formula & space group & system & functional & result \\
\hline
LaAs$_{2}$ (lanthanum arsenide) & P2$_{1}$/c, #14 & - & r2SCAN+rVV10 & c$_{v}$ at 298 K 0.249 kJ/(kg K) \\
Ag$_{2}$SrGeSe$_{2}$S$_{2}$ & C2, #5 & - & HSE06 + SOC & relaxation-time-normalized electrical conductivity of the undoped crystal at 600 K 6.4e-05 ×10¹⁸ per Ω m s; relaxation-time-normalized electrical conductivity of the undoped crystal at 900 K 0.0041 ×10¹⁸ per Ω m s \\
ordered MgTe$_{0.75}$S$_{0.25}$ & Pmn2$_{1}$, #31 & - & r2SCAN+rVV10 & average self-force constant of Mg 86 N/m; average self-force constant of Te 96 N/m; average self-force constant of S 116 N/m \\
Y$_{2}$BaSi$_{2}$O$_{7}$F$_{2}$ & P$\bar{1}$, #2 & - & DFT-r2SCAN & u$_{rms}$(Ba) along a at 298 K 0.085 Å; square root of the b-axis mean-square displacement of Ba at 298 K 0.077 Å; rms thermal displacement of Ba atoms parallel to c at 298 K 0.084 Å; u$_{rms}$(Y) along a at 298 K 0.072 Å; square root of the b-axis mean-square displacement of Y at 298 K 0.069 Å; rms thermal displacement of Y atoms parallel to c at 298 K 0.064 Å \\
Ba2HOAt & C2/m & at 600 K & r2SCAN+rVV10 & κ$_{L}$,a 0.54 W/(m K); lattice thermal conductivity κ$_{l}$ in the b direction 1.1 W/(m K); LTC along the c-axis 0.51 W/(m K) \\
CuScZrS$_{4}$ (copper scandium zirconium sulfide) & Imma, #74 & - & HSE06 + SOC & intrinsic thermopower at 600 K with a scattering rate proportional to the density of states -594 μV K⁻¹; intrinsic thermopower at 900 K with a scattering rate proportional to the density of states -400 μV K⁻¹ \\
ordered Hg$_{0.5}$Cd$_{0.5}$Se & Pmn2$_{1}$, #31 & T = 300 K & r2SCAN+rVV10 & median mean free path (MFP) of heat-conducting phonons 5.2 nm; median heat-carrier speed 1.4 km/s; median lifetime of the phonons responsible for heat conduction 3.3 ps \\
SrGa$_{2}$As$_{2}$ (strontium gallium arsenide) & P2/m, #10 & n-type conduction & HSE06 + SOC & S at carrier concentration 1e+18 cm⁻³ and T = 900 K -526 μV K⁻¹; S at carrier concentration 1e+19 cm⁻³ and T = 900 K -363 μV K⁻¹; S at carrier concentration 1e+20 cm⁻³ and T = 900 K -221 μV K⁻¹; S at carrier concentration 1e+21 cm⁻³ and T = 900 K -104 μV K⁻¹ \\